Formula; Space group; Case; Functional; Remark; Result
monoclinic hafnium oxide; P2_1/c; nitrogen–yttrium defect pair (N_O–Y_Hf), most stable geometry for each charge state; HSE06; "the supercell may bias an open shell's anisotropy; not checked against measurements"; "(+4/+3) charge transition level above the VBM at -1.5% hydrostatic volume change 0.635 eV; (+4/+3) charge transition level above the VBM at +1.5% hydrostatic volume change 0.797 eV; thermodynamic transition level ε(+4/+3) relative to the valence band maximum under -2% biaxial strain in the (001) plane 0.659 eV; thermodynamic transition level ε(+4/+3) relative to the valence band maximum under +2% biaxial strain in the (001) plane 0.860 eV; thermodynamic transition level ε(+4/+3) relative to the valence band maximum, uniaxial stress along [100] giving -1% strain 0.727 eV; thermodynamic transition level ε(+4/+3) relative to the valence band maximum, uniaxial stress along [100] giving +1% strain 0.687 eV"
α-Al2O3; R-3c; Hf on Al's site next to Hf on Al's site, in its lowest form at each charge; HSE06; "the spin is unsure; the supercell may bias an open shell's anisotropy; not checked against measurements"; "(0/-1) charge transition level above the VBM at -1.5% hydrostatic volume change 7.078 eV; (0/-1) charge transition level above the VBM at +1.5% hydrostatic volume change 6.977 eV; thermodynamic transition level ε(0/-1) relative to the valence band maximum under -2% biaxial strain in the (001) plane 7.071 eV; thermodynamic transition level ε(0/-1) relative to the valence band maximum under +2% biaxial strain in the (001) plane 6.757 eV; ε(0/-1) − E_VBM for the lowest-energy orientation under [100] uniaxial stress at -1% strain 7.040 eV; ε(0/-1) − E_VBM for the lowest-energy orientation under [100] uniaxial stress at +1% strain 6.984 eV"